DFT results

GGA-PBEsol run on Li4WO4(101) surface (space group I4/m), film 11.6 angstroms in thickness finished: surface energy = 0.34 J/m2